{"compound": "Cu(111) (clean surface)", "system": "reaction HfCp(NMe2)3 → Hf(C5H5)(NMe2)2* + NMe2* (HfCp(NMe2)3 = (cyclopentadienyl)tris(dimethylamido)hafnium) at a full inhibitor layer of octylphosphonic acid (bound by OctPO3H2 → PC8H18O3* + ½ H2; 5.4 per nm²), less one molecule per cell,, 1.48 nm² slab cell, gas phase at 10 Pa", "method": "transition-state theory on rev-vdW-DF2//r2SCAN+rVV10", "remark": "not checked against measurements; a surface atom is drawn up, over an unknown barrier; from a constrained structure, not a true saddle; the inhibitors move aside, over an unknown barrier; the reference layer relaxed to a lower form; with estimated vibrations", "log10 k_fwd (k_fwd in s⁻¹, adsorbed reactant) at 250 °C": -37.5}
{"compound": "aminated monoclinic HfO₂(001) with 3.8 × 10¹⁴ cm⁻² bridging NH₂ and 3.8 × 10¹⁴ cm⁻² bridging OH", "system": "reaction Mo(CO)6 → MoC6O6* (in which its C bonds to the surface's O), 1.06 nm² slab cell, gas phase at 10 Pa", "method": "transition-state theory on ωB97M-V//r2SCAN+rVV10", "remark": "r2SCAN+rVV10 missed its lab check on sticking probabilities; the slab has a lower form; with estimated vibrations", "log10 k_fwd (k_fwd in s⁻¹, adsorbed reactant) at 250 °C": 4.7}
{"compound": "amorphous SiO₂ surface bearing 4.1 OH groups per nm²", "system": "reaction O-[C3H9Si]* + Co(iPr-amd)2 → O-Co(iPr-amd)* + [C3H9Si]iPr-amd (Co(iPr-amd)2 = bis(N,N'-diisopropylacetamidinato)cobalt) at a full inhibitor layer of (dimethylamino)trimethylsilane (bound by SiMe3(NMe2) + H* → SiC3H9* + C2H7N; 2.8 per nm²), less one molecule per cell,, 1.45 nm² slab cell, gas phase at 10 Pa", "method": "transition-state theory on HSE06-D3(BJ)//r2SCAN+rVV10", "remark": "not checked against measurements; a higher saddle may lie on the way; an unconfirmed saddle; one patch of a glass that a learned potential made; the slab has a lower form; with estimated vibrations", "log10 k_fwd (k_fwd in s⁻¹, adsorbed reactant) at 250 °C": -23.4}
{"compound": "W(110) (clean surface)", "system": "reaction Hf(NMe2)4 → C8H23HfN4* + H* (by C-H scission; Hf(NMe2)4 = tetrakis(dimethylamido)hafnium) at a full inhibitor layer of acetone (bound by acetone → C3H5O* + ½ H2; 4.7 per nm²), 1.48 nm² slab cell, gas phase at 10 Pa", "method": "transition-state theory on rev-vdW-DF2//r2SCAN+rVV10", "remark": "not checked against measurements; an unconfirmed saddle; with estimated vibrations", "log10 k_fwd (k_fwd in s⁻¹, adsorbed reactant) at 250 °C": -8.3}
{"compound": "clean TiN(100) surface", "system": "reaction ZrCp(NMe2)3 → C11H22N3Zr* + H* (by C-H scission, with the H going to the surface's N; ZrCp(NMe2)3 = (cyclopentadienyl)tris(dimethylamido)zirconium), 1.16 nm² slab cell, gas phase at 10 Pa", "method": "transition-state theory on optB88-vdW//r2SCAN+rVV10", "remark": "r2SCAN+rVV10 missed its lab check on sticking probabilities; crowded by its periodic images; with estimated vibrations", "log10 k_fwd (k_fwd in s⁻¹, adsorbed reactant) at 250 °C": 0.0}
{"compound": "amorphous WO3 with 4.1 OH per nm² (a model of tungsten's native oxide)", "system": "reaction C6H11* + H2 → C6H12 + H* at a full inhibitor layer of 3-hexyne (bound by hexyne + H* → C6H11*; 2.7 per nm²), 1.46 nm² cell, gas at 10 Pa", "method": "transition-state theory on HSE06-D3(BJ)//r2SCAN+rVV10", "remark": "r2SCAN+rVV10 missed its lab check on layers' densities and losses; an approximate top, which may be no true saddle; one patch of a glass that a learned potential made; with estimated vibrations", "log10 k_fwd (k_fwd in s⁻¹, adsorbed reactant) at 250 °C": -13.9}
{"compound": "amorphous Al₂O₃ surface bearing 7.2 OH groups per nm²", "system": "reaction [C5H7O2]* + Hf(NMe2)4 → NMe2* + [C5H7O2]Hf(NMe2)3* (Hf(NMe2)4 = tetrakis(dimethylamido)hafnium) at a full inhibitor layer of acetylacetone (enol) (bound by Hacac + OH* → C5H7O2* + H2O; 3.6 per nm²), 1.11 nm² slab cell, gas phase at 10 Pa", "method": "transition-state theory on optB88-vdW//r2SCAN+rVV10", "remark": "not checked against measurements; from a constrained structure, not a true saddle; one patch of a glass that a learned potential made; the slab has a lower form; the top may be a constrained point on the way into the layer; with estimated vibrations", "log10 k_fwd (k_fwd in s⁻¹, adsorbed reactant) at 250 °C": -8.5}
{"compound": "Ru(0001) (clean surface)", "system": "reaction Ru(tmm)(CO)3 → Ru(tmm)(CO)3* (between the inhibitors; Ru(tmm)(CO)3 = tricarbonyl(trimethylenemethane)ruthenium) at a full inhibitor layer of butyl(dimethylamino)dimethylsilane (bound by SiMe2(nBu)(NMe2) → SiC8H20N* + ½ H2; 1.9 per nm²), 1.57 nm² slab cell, gas phase at 10 Pa", "method": "transition-state theory on rev-vdW-DF2//r2SCAN+rVV10", "remark": "not checked against measurements; from a constrained structure, not a true saddle; the inhibitors move aside, over an unknown barrier; the top may be a constrained point on the way into the layer; with estimated vibrations", "log10 k_fwd (k_fwd in s⁻¹, adsorbed reactant) at 250 °C": 8.9}